{"compound": "Ni2SiAs", "space_group": "Pmn21, no. 31", "method": "MACE-MPA-0 (machine-learned potential)", "bulk elastic modulus [GPa]": 150}
{"compound": "MoSeTe", "space_group": "P-6m2, no. 187", "method": "r2SCAN+rVV10", "wavenumber of the lowest-lying optical phonon at the Brillouin zone centre (negative if imaginary) [cm⁻¹]": 24.51}
{"compound": "ilmenite-type ZnSnO3", "space_group": "R-3", "system": "+0.5% biaxial strain in the (0001) plane", "method": "GGA-PBEsol", "out-of-plane strain normal to (0001) [%]": -0.470}
{"compound": "NiCo2Fe3", "space_group": "P4/mmm, no. 123", "system": "biaxially strained by +1% in the (100) plane, cell otherwise fixed", "method": "GGA-PBE", "density of states N(E) averaged over approximately EF ± 0.2 eV [states/eV per atom]": 1.051, "spin polarisation near the Fermi level [%]": -71.07, "max. atomic spin moment ms [μ_B]": 2.813, "strain energy [meV per atom]": 2.183, "average in-plane stress (tensile positive) [GPa]": 3.627}
{"compound": "MnSe", "space_group": "Cmc21, no. 36", "system": "+1% strain applied along the [010] axis", "method": "GGA-PBEsol", "magnetization M [μB per atom]": 0.00}
{"compound": "Li2AgAl", "space_group": "Fm-3m", "method": "GGA-PBEsol", "remark": "without LO-TO splitting", "highest phonon wavenumber at q = 0 (without LO–TO splitting) [cm⁻¹]": 409}
{"compound": "HfTi3Si2Ge2", "space_group": "Pm", "system": "-3.6% uniaxial strain along [100], other dimensions held", "method": "r²SCAN", "density of states N(E) averaged over approximately EF ± 0.2 eV [states/eV per atom]": 0.251, "strain energy [meV per atom]": 20.80, "σ_uniaxial (tensile > 0) [GPa]": -11.89}
{"compound": "Ga2AlPAs2", "space_group": "Cm", "system": "-2% biaxial strain in the (001) plane", "method": "HSE06@PBE", "computed direct band gap [eV]": 2.254}
{"compound": "ordered In0.5Al0.5N", "space_group": "P3m1, no. 156", "system": "+3% strain applied along the [0001] axis", "method": "GGA-PBEsol", "V/N [Å^3/atom]": 13.1}
{"compound": "BaPI", "space_group": "Cc, no. 9", "system": "biaxially strained by +2.4% in the (010) plane, cell otherwise fixed", "method": "PET-OMat-S (machine-learned potential)", "remark": "without LO-TO splitting", "highest phonon wavenumber at q = 0 (without LO–TO splitting) [cm⁻¹]": 176}
{"compound": "YLuAl2O6", "space_group": "P-3m1", "method": "GGA-PBEsol", "wavenumber of the lowest-lying optical phonon at the Brillouin zone centre (negative if imaginary) [cm⁻¹]": 96.19}
{"compound": "Zn2AgCo", "space_group": "P4/mmm, no. 123", "system": "under biaxial strain of +0.5% in the (001) plane", "method": "GGA-PBEsol", "remark": "doubtful", "density of states N(E) averaged over approximately EF ± 0.2 eV [states/eV per atom]": 0.492}